Simulation summary

Q: What does MGGAC give for BaFe₂O₆ (P3̄1m) (remark: not the ground state)?
A: The harmonic mean of the directional hole effective masses is 0.907 m₀ and the maximum spin magnetic moment on a single atom is 2.507 μB.

Task: estimate the r2SCAN result for Cu₂CdSnS₂Se₂ (C2).
Answer: average distance between Cu and its 4 nearest neighbours 2.369 angstrom

Q: What does r2SCAN give for CsRbBr₂F₂ (I4mm)?
A: The formation energy is -2.0 eV atom⁻¹.

Q: What does LDA give for InAl3Sb2As2 (Cm) (remark: doubtful: it includes the strain energy of another functional's geometry)?
A: The formation energy is -0.2 eV atom⁻¹.

Q: What does v2-sregTM give for CaCu₂AlS₄ (I4̄2m) (remark: doubtful: the average over energy may be far from the value at the Fermi level itself, and can even change the other way)?
A: The density of states within about 0.2 eV of the Fermi energy is 0.398 states/eV per atom.

Q: What does LDA+U give for W2CrSe4Te2 (P3m1) (-3.6% uniaxial strain along [0001]) (remark: not the ground state; doubtful)?
A: The atomic volume is 21 Å3/atom.

Task: estimate the MS-PBEl result for Zn2PN3 (Cmc21).
Answer: computed E_g (direct) 3.491 eV

Task: estimate the HSE06+D3(BJ) result for AlGa₃TeSe₂S (Pm).
Answer: formation energy -0.6 eV atom⁻¹

Task: estimate the HSE06 result for SrCu₃Ag₂ (Imm2).
Answer: density of states within about 0.4 eV of the Fermi energy 0.340 states/eV per atom, Γ-point frequency of the computational cell's topmost phonon branch 216.5 cm^-1 and E_mix (ref. SrAg₅ and SrCu₅, both F4̄3m) 42.46 meV atom⁻¹

Task: estimate the r2SCAN result for NiCu₂ (I4/mmm).
Answer: density of states within about 0.2 eV of the Fermi energy 0.606 states/eV per atom, avg. Fermi velocity v_F 4.871 10⁵ m/s, Drude plasma energy ħω_p averaged over directions 6.439 eV, basal-plane Drude plasma energy ħω_p 6.584 eV, Drude plasma energy ħω_p along the c axis 6.140 eV and directionally averaged resistivity–mean free path product 6.707 10⁻¹⁶ Ω m²

Task: estimate the r2SCAN result for ScHf₃N₄ (Cmmm) (on the lattice of ScTi3N4).
Answer: electron-phonon mass enhancement parameter λ 0.492 and mean free path of electrons at 300 K 10.23 nm

Q: What does HSE06 give for Hf₃VC₄ (Pm3̄m)?
A: The bulk modulus B_0 is 257 GPa.